We ran DFT (PBEsol) on the (311) surface of L12 Pt3Ag (Pm-3m) (7.1 Å film) (remark: doubtful) and found that its average DOS within approximately ±0.2 eV of the Fermi level is 1.209 states/eV per atom.
We ran vdW-DF2 on Zn2AuMg (100) (#139) (4.0-Å-thick slab) (remark: doubtful) and found that its average DOS within approximately ±0.2 eV of the Fermi level is 0.289 states/eV per atom.